## Li₂CaTa₂O₇ (I4/mmm, no. 139)
r2SCAN+rVV10 results
volume: 11.5 Å³ per atom

## K₂Pb₂O₃ (I2₁3, no. 199)
DFT (PBE) results
formation energy: -1.25 eV per atom

## NaMnTiI₇ (Cmc2₁, no. 36)
DFT (PBE) results
density: 2.75 g/cm³
energy above competing phases: 69 meV/atom
cohesive energy: 2.65 eV/atom

## Heusler LiNi₂Sn
derived from the RPA on formation and cohesion (on PBEsol's orbitals) results
formation energy per Li atom by the RPA: -1.20 eV

## BaCr2Sb2 (I4/mmm)
r2SCAN+rVV10 results
calculated band gap: 0.00 eV

## Bi₂ZnO₆ (P3̄1m, no. 162)
HSE06 hybrid DFT results
calculated band gap: 1.17 eV
expt.: Bi2ZnO6 (P42/mnm): band gap 1.8 eV (approximate, n-type conductor)

## PdCr₂O₆ (P4₂/mnm, no. 136)
DFT (PBE) results
bulk modulus: 227 GPa

## ScPtSn (P-62c)
DFT (PBE) results
formation energy: -1.00 eV per atom

## YCuS2 (Pnma)
r2SCAN+rVV10 results
density: 4.39 g/cm³
energy above competing phases: 19 meV/atom
cohesive energy: 5.27 eV/atom

## LaZrSb (P4/nmm, no. 129)
r2SCAN+rVV10 results
remark: the magnetic order is undecided
net magnetic moment: 0.22 μB per atom

## Sc₃BC₄ (C2/m, no. 12), NM calculation
r2SCAN meta-GGA results
volume: 10.5 Å³ per atom

## Cs₂Ba(O₂)₂ (Fddd, no. 70)
r2SCAN meta-GGA results
volume: 25.6 Å³ per atom

## Rb2MnSb4O12 (C2/m)
r2SCAN meta-GGA results
remark: the magnetic order is undecided
net magnetic moment: 0.00 μB per atom

## Zr₅CuIn₃ (P6₃/mcm, no. 193)
r2SCAN meta-GGA results
formation energy: -0.33 eV per atom

## Mn3NiN (P4/mmm)
r2SCAN meta-GGA results
formation energy: -0.40 eV per atom

## inverse tetragonal Heusler Mn₂PtSn
DFT (PBE) results
formation energy: -0.14 eV per atom

## SrRu2B2 (Fddd)
r2SCAN meta-GGA results
net magnetic moment: 0.00 μB per atom

## SrMnCrThO₆ (P1̄, no. 2)
r2SCAN+U results
density: 7.24 g/cm³

## Ni₃InH (P6₃/mmc, no. 194)
r2SCAN meta-GGA results
net magnetic moment: 0.00 μB per atom

## 4H-GaP (P63mc)
HSE06 hybrid DFT results
calculated least direct gap: 2.36 eV
expt.: GaP (phase not stated): smallest direct gap 2.77 eV (4 K)

## Ti₃Cu₂As₄ (P3̄m1, no. 164)
r2SCAN meta-GGA results
formation energy: -0.70 eV per atom

## Mg₂ZrBr₆ (P3m1, no. 156)
a learned potential, harmonic, on a structure that the potential relaxed and DFT didn't results
lowest optical phonon at Γ (negative if imaginary) by a learned potential: 16 cm⁻¹
highest phonon at Γ without the LO shift by a learned potential: 372 cm⁻¹
lowest phonon among the waves that double the cell (negative if imaginary) by a learned potential: 8 cm⁻¹
most imaginary phonon (negative, or 0 if there is none) by a learned potential: 0 cm⁻¹
top of the phonon spectrum by a learned potential: 373 cm⁻¹
mean phonon frequency by a learned potential: 158 cm⁻¹

## PH₅F₄ (Cm, no. 8)
r2SCAN+D4 results
volume: 10.2 Å³ per atom

## BaAg₄Cd (P6̄m2, no. 187)
the RPA on formation and cohesion (on PBEsol's orbitals) results
cohesive energy by the RPA: 2.42 eV per atom
formation energy by the RPA: -0.17 eV per atom